At the r2SCAN+rVV10 level, La₄Sb₃O₄ (#139) shows a formation energy per atom of -2.71 eV atom⁻¹.